Simulation summary

[revTPSS] HgZr2Mo in P4/mmm: density of states within about 0.2 eV of the Fermi level = 0.795 states/eV per atom, mean Fermi velocity = 3.800 10⁵ m/s
[rVV10] B1 Sb1 Se1 in R-3m, no. 166, +3% isotropic strain within the (0001) plane: density of states within about 0.2 eV of the Fermi level = 0.152 states/eV per atom, energy relative to the unstrained cell = 16.29 meV/atom, mean in-plane stress, positive in tension = 4.101 GPa
[DFT (PBEsol)] Ag3 Sb2 Y1 in P-3m1, no. 164: density of states within about 0.2 eV of the Fermi level = 0.119 states/eV per atom
[DFT-LDA] Sc2GeN in P63/mmc: density of states within about 0.2 eV of the Fermi level = 0.301 states/eV per atom